Formula & Space group & System & measured & Method & Remark & Result \\
\hline
Mg3Se5Zn2 & R-3m, rhombohedral & - & - & DFT (r2SCAN) & - & CBM effective mass 0.25 mₑ \\
Ti3Rh & Cmcm & - & - & DFT-PBEsol & - & mean atomic volume 15.2 A^3/atom \\
Ni2RhAl & P4/mmm & on the lattice of Pt2RhAl & - & DFT-PBEsol & - & density of states within about 0.2 eV of the Fermi energy 1.216 states/eV per atom; ⟨vF⟩ 2.498 10⁵ m/s; spin polarization around the Fermi energy -26.23 %; largest local magnetic moment (spin contribution) 0.431 μB \\
As4GaIn3 & Amm2, orthorhombic & - & - & WC & - & ΔE_mix vs. P42/mnm InAs and P42/mnm GaAs 13.13 meV atom⁻¹ \\
Al8CoFeHf2 & I4/mmm, tetragonal & - & - & PET-OMat-S (machine-learned potential) & - & mean atomic volume 15.4 A^3/atom \\
Cd2MgSe4Zn & R3m, rhombohedral & - & - & DFT-PBEsol & doubtful & static dielectric constant ε0 10.1 \\
Hf2NbO8Sn & Cmm2, orthorhombic & - & - & DFT (r2SCAN) & - & ΔEf -2.99 eV per atom \\
Cl2HfI2 & P2/c, monoclinic & - & - & r2SCAN+D3(BJ) & - & ΔEf -1.74 eV per atom \\
BRu3Ti & Pm-3m, cubic & - & - & MS1 & - & ΔEf -0.34 eV per atom \\
cubic barium difluoride & - & - & thermal conductivity = 11.7 W/(m K) (cubic, 286 K) & DFT-PBEsol & - & frequency of the lowest Γ-point optical mode (negative values denote imaginary frequencies) 183.0 cm^-1; orientation-averaged phonon thermal conductivity at room temperature 6.620 W m-1 K-1; direction-averaged lattice contribution to the thermal conductivity at room temperature with every element isotopically pure 6.635 W m-1 K-1 \\
CHf2N3Zr2 & Pmmm, orthorhombic & - & - & DFT-PBEsol & - & Debye temperature derived from elastic moduli 594.3 K \\
Lu6Pb3O2 & I4/mmm & - & - & hybrid DFT (HSE06) & - & ΔEf -1.41 eV per atom \\